Simulation summary

RPBE//rev-vdW-DF2 run on CO adsorbed on Si-terminated NiSi2(111) precovered with 15.6 Ni per nm², in-plane cell area 1.15 nm² (remark: the same calculation in rev-vdW-DF2 missed its lab check on clean surfaces) finished: surface binding energy of the adsorbate, Eb (negative if bound) = -1.29 eV, change in adsorbate binding energy from the clean surface (positive = weakened, negative = strengthened) = -1.33 eV
rev-vdW-DF2 run on (CH3)3CNH2 adsorbed on Mo(110) precovered with 10.7 NH per nm², 1.12 nm² cell (remark: this method missed its lab check on clean surfaces) finished: surface binding energy of the adsorbate, Eb (negative if bound) = -0.62 eV, change in adsorbate binding energy from the clean surface (positive = weakened, negative = strengthened) = 0.72 eV
rev-vdW-DF2 run on atomic Cl adsorbed on Co/Si-terminated CoSi(100) precovered with 2.6 acac per nm², 1.56 nm² cell, acac: acetylacetonate (remark: this method missed its lab check on clean surfaces) finished: surface binding energy of the adsorbate, Eb (negative if bound) = -3.32 eV
RPBE//rev-vdW-DF2 run on CH3Br adsorbed on the ScSi (010) face terminated by scandium and silicon (c axis shortest, b axis longest) (remark: the same calculation in rev-vdW-DF2 missed its lab check) finished: surface binding energy of the adsorbate, Eb (negative if bound) = -0.19 eV, formation energy referenced to gas-phase CH4, HBr and H2 = 0.65 eV
ωB97M-V//r²SCAN+rVV10 run on CF4 on Ge(100)-(2×1) with each dimer atom capped by a single Cl, molecular adsorption, coverage 0.78 nm⁻² (remark: not checked against measurements) finished: adsorption energy, negative when adsorption is favourable = -0.14 eV
optB88-vdW//rev-vdW-DF2 run on Ti(CH3)Cl3 coadsorbed with a pre-existing N(CH3)2 adlayer (3.7 per nm²) on Si-terminated C54-TiSi2(111), in-plane cell area 1.36 nm² (remark: the same calculation in rev-vdW-DF2 missed its lab check on clean surfaces) finished: surface binding energy of the adsorbate, Eb (negative if bound) = -0.74 eV
rev-vdW-DF2//r²SCAN+rVV10 run on CoCp(CO)2 adsorbed on fluorinated rutile SnO2(110), with 4.7 terminal F and 4.7 bridging F per nm², coverage 0.78 per nm², intact (remark: not checked against measurements; the gap nearly closes, so it's sensitive to the cell and method; depends on the slab's thickness) finished: adsorption energy, negative when adsorption is favourable = -1.55 eV
rev-vdW-DF2 run on HF adsorbed on Al-terminated Al3Ti(110) precovered with 15.0 F per nm², in-plane cell area 1.4 nm² (remark: this method missed its lab check on clean surfaces; the surface itself rearranges; the layer rearranges into a lower form than its reference; may include a further rebuilding of the surface) finished: surface binding energy of the adsorbate, Eb (negative if bound) = -0.21 eV, change in adsorbate binding energy from the clean surface (positive = weakened, negative = strengthened) = 0.05 eV
r²SCAN+rVV10//rev-vdW-DF2 run on Ru(CO)4 on CO-precovered Ru(0001) (3.9 CO/nm²), in-plane cell area 1.02 nm² (remark: the same calculation in rev-vdW-DF2 missed its lab check on clean surfaces; a ligand is bound by another atom than usual; an adsorbed state may be short-lived) finished: surface binding energy of the adsorbate, Eb (negative if bound) = -4.73 eV
vdW-DF2 run on magnesocene adsorbed on clean Ti(0001), molecular adsorption, coverage 0.84 nm⁻² (remark: the same calculation in r2SCAN+rVV10 missed its lab check; at best metastable, as a reacted form is lower in r2SCAN+rVV10) finished: adsorption energy, negative when adsorption is favourable = -1.55 eV
optB88-vdW//rev-vdW-DF2 run on atomic I adsorbed on Si-terminated tetragonal MoSi2(112) precovered with 4.0 N(CH3)2 per nm², in-plane cell area 1.24 nm² (remark: the same calculation in rev-vdW-DF2 missed its lab check on clean surfaces) finished: surface binding energy of the adsorbate, Eb (negative if bound) = -2.48 eV, change in adsorbate binding energy from the clean surface (positive = weakened, negative = strengthened) = 0.25 eV
r²SCAN+rVV10//rev-vdW-DF2 run on CH3CH2I/Ir(111) with 3.1 acac nm⁻² preadsorbed, 1.61 nm² cell, acac: acetylacetonate (remark: the same calculation in rev-vdW-DF2 missed its lab check on clean surfaces; the layer has a lower arrangement that the search missed; the search may have missed a lower arrangement of the layer) finished: surface binding energy of the adsorbate, Eb (negative if bound) = -0.42 eV
ωB97M-V//r²SCAN+rVV10 run on CO on Cl-functionalized α-cristobalite SiO2(101) (4.9 Cl per nm²), molecular adsorption, coverage 0.61 nm⁻² (remark: not checked against measurements) finished: adsorption energy, negative when adsorption is favourable = -0.17 eV
optB88-vdW//rev-vdW-DF2 run on AlH(CH3)2 adsorbed on Al-terminated RuAl(100) precovered with 2.5 Me-amd per nm², 1.61 nm² cell, Me-amd: N,N'-dimethylacetamidinate (remark: the same calculation in rev-vdW-DF2 missed its lab check on clean surfaces) finished: surface binding energy of the adsorbate, Eb (negative if bound) = -1.79 eV
r²SCAN+rVV10//rev-vdW-DF2 run on SiBr3CH3 on Si-terminated HfSi(210) (b < c < a setting) (remark: the same calculation in rev-vdW-DF2 missed its lab check) finished: surface binding energy of the adsorbate, Eb (negative if bound) = -0.92 eV, formation energy relative to CH4(g), SiH4(g), HBr(g) and H2(g) = -3.27 eV
r²SCAN+rVV10 run on CH4 on GaN(0001) covered by Cl at three-quarters of a monolayer, counted per top Ga atom, molecular adsorption, coverage 0.95 nm⁻² (remark: not checked against measurements; the slab has an unscreened polarization field) finished: adsorption energy, negative when adsorption is favourable = -0.12 eV
r²SCAN+rVV10 run on GaMe3 adsorbed on bare tetragonal SrTiO3(001), TiO2-ended, coverage 0.83 per nm², intact (remark: not checked against measurements; the real surface's reconstruction is left out) finished: adsorption energy, negative when adsorption is favourable = -1.56 eV
r²SCAN+rVV10//rev-vdW-DF2 run on CO2 on η2-CuAl(001), Al/Cu termination, axes chosen so that b < c < a (remark: the same calculation in rev-vdW-DF2 missed its lab check) finished: surface binding energy of the adsorbate, Eb (negative if bound) = -1.64 eV, formation energy referenced to gas-phase H2O, CH4 and H2 = 0.68 eV
rev-vdW-DF2//r²SCAN+rVV10 run on atomic N adsorbed on InP(100)-(2×2), ending in P dimers with one H each, at an adsorbate coverage of 0.72 per square nanometre (remark: not checked against measurements; at best metastable, as a reacted form is lower in r2SCAN+rVV10) finished: adsorption energy, negative when adsorption is favourable = -4.23 eV, Ead referenced to 0.5 N2 = 0.93 eV
r²SCAN+rVV10//rev-vdW-DF2 run on AlH2I on aluminum-terminated D0₂₃-structured ZrAl3(110) (remark: the same calculation in rev-vdW-DF2 missed its lab check) finished: surface binding energy of the adsorbate, Eb (negative if bound) = -2.55 eV, formation energy, ΔE_form, using solid Al, HI gas and H2 gas as references = -2.54 eV
RPBE-D3//r²SCAN+rVV10 run on acetylacetone (enol) adsorbed on Si(100)-(2×1), with one Br on each dimer atom, molecular adsorption, coverage 0.85 nm⁻² (remark: not checked against measurements) finished: adsorption energy, negative when adsorption is favourable = -0.42 eV
rev-vdW-DF2 run on Rh(acac)(cod) adsorbed on Rh(100), acac: acetylacetonate, cod: 1,5-cyclooctadiene (remark: this method missed its lab check; some starts fell apart, so it may be short-lived) finished: surface binding energy of the adsorbate, Eb (negative if bound) = -3.26 eV, formation energy w.r.t. Rh(s) + CH4(g) + H2O(g) + H2(g) = 10.28 eV
optB88-vdW//rev-vdW-DF2 run on PF3-precovered (3.3 nm⁻²) Al/Co-terminated CoAl(110) with AlH3(N(CH3)3) adsorbed, in-plane cell area 0.91 nm² (remark: the same calculation in rev-vdW-DF2 missed its lab check on clean surfaces) finished: surface binding energy of the adsorbate, Eb (negative if bound) = -3.37 eV
rev-vdW-DF2 run on Al(CH3CH(CH2)CH3)2(EtCp) adsorbed on Al-terminated NiAl(100) (remark: this method missed its lab check; a bond is so stretched that an adsorbate may be little more than its pieces; an adsorbate's ring lies on the surface, and has nearly left its metal; some starts fell apart, so it may be short-lived) finished: surface binding energy of the adsorbate, Eb (negative if bound) = -2.91 eV, formation energy, ΔE_form, using solid Al, CH4 gas and H2 gas as references = 9.14 eV